Formula; Symmetry; Method; Theoretical band gap [eV]
Zr2HfTi; P4/mmm; mBEEF; 0.0